First-principles data

Compound; Symmetry; System; Method; Remark; Result
Ba4Hf3ZrO12; P4/mmm; -; DFT (PBEsol); -; static εr 57
sodium indium oxide (Na₅InO₄); P2/m, no. 10; -; DFT (PBEsol); -; K0 58 GPa
ruthenium palladium nickel germanide (RuPd₂NiGe₂); P-4m2, no. 115; -; HSE06 hybrid DFT; -; computed band gap 0.0 eV
Cd₂Mg₂SSe₂Te; P1, no. 1; -; HSE06 hybrid DFT; -; computed minimum direct band gap 2.408 eV
wurtzite BeSe; -; -; r²SCAN+rVV10; -; enthalpy of formation -0.9 eV/atom
InGa2Al3As4Sb2; Cm; -; WC; doubtful: it includes the strain energy of another functional's geometry; energy of mixing ΔE_mix (reference states: In₃Al₃As₄Sb₂ and Ga₃Al₃As₄Sb₂, both in space group Cm) -0.540 meV atom⁻¹
RaSrSTe; R3m; +3% uniaxial strain along [0001]; MS-B86bl; -; computed minimum direct band gap 2.505 eV
CHfMo₃N₃; Amm2, no. 38; -; HSE06 hybrid DFT; -; computed band gap 0.0 eV